Calculated properties

* Fe₅Si (10-10) surface [P-3m1], t_film = 6.8 Å: r²SCAN+SOC E_vac − E_F 4.25 eV
* MoTiHf₂N₂ (010) surface [Amm2], t_film = 14.9 Å: LDA E_vac − E_F 3.96 eV